{"compound": "hexagonal ordered GaTe₀.₅Se₀.₅", "space_group": "No. 187", "system": "P-6m2 order with 30% unlike pairs", "method": "PBE+D3(BJ)", "energy relative to the P3m1 ordering with 40% unlike pairs [meV per atom]": -0.580}
{"compound": "NbMoSe2S2", "space_group": "P-6m2", "method": "r2SCAN+D3(BJ)-ATM+SOC", "remark": "doubtful: it includes the strain energy of another functional's geometry", "energy relative to the P3m1 ordering with 40% unlike pairs [meV per atom]": 3.433}